First-principles data

| Crystal | Space group | System | Theory | Remark | γ_surf [J/m^2] |
|---|---|---|---|---|---|
| monoclinic Tl₃SeF(010) slab | P2₁/m, no. 11 | 8.4 Å thick | LDA | doubtful: it includes the strain energy of another functional's geometry | 0.27 |
| Pt3Al2 | P63/mmc | (10-11) surface, 8.8 Å film | vdW-DF2 | doubtful: it includes the strain energy of another functional's geometry | 1.13 |
| orthorhombic Zn₄La(110) slab | Cmcm, no. 63 | 10.6 Å thick | r²SCAN | - | 1.05 |
| monoclinic Ni₅RhTi₆(100) slab | C2/m, no. 12 | 6.4 Å thick | r²SCAN | doubtful: it includes the strain energy of another functional's geometry | 2.06 |
| trigonal ordered Mg₀.₅Cd₀.₂₅Zn₀.₂₅O(112̄0) slab | P3m1, no. 156 | 8.3 Å thick | r²SCAN+D3(BJ) | doubtful: it includes the strain energy of another functional's geometry | 1.32 |
| triclinic Ag₂Au₄Pd₅(010) slab | P1̄, no. 2 | 14.5 Å thick | N12 | doubtful: it includes the strain energy of another functional's geometry | 1.38 |
| CaCu9Cd2 | P4/mbm | (100) surface, 4.1 Å film | HSE06 | doubtful: it includes the strain energy of another functional's geometry | 1.22 |
| monoclinic AgRbS₃(001) slab | C2/c, no. 15 | 14.0 Å thick | LDA | doubtful: it includes the strain energy of another functional's geometry | 0.24 |
| MgHf2C | R3m | (11-20) surface, 9.8 Å film | HISS | doubtful: it includes the strain energy of another functional's geometry | 2.16 |
| half-Heusler GaLiSi(110) slab | - | 16.4 Å thick | HSE06 | doubtful: it includes the strain energy of another functional's geometry | 0.91 |
| orthorhombic ordered Mg₀.₅Cd₀.₅S(010) slab | Pmc2₁, no. 26 | 14.1 Å thick | r²SCAN+rVV10 | - | 0.57 |
| CrBr2 | P42/mnm | (001) surface, 9.4 Å film | TM | doubtful: it includes the strain energy of another functional's geometry | 0.63 |
| tetragonal AlAg₂(100) slab | P4/nmm, no. 129 | 5.7 Å thick | PBEsol | - | 0.97 |
| orthorhombic AlZr₃N(110) slab | Cmcm, no. 63 | 12.8 Å thick | r²SCAN+SOC | doubtful: it includes the strain energy of another functional's geometry | 2.16 |
| monoclinic Zn₂Mg(001) slab | C2/c, no. 15 | 9.6 Å thick | r²SCAN | - | 0.52 |
| Co2Ge | P4/nmm | (001) surface, 5.8 Å film | HSE06 | doubtful: it includes the strain energy of another functional's geometry | 1.14 |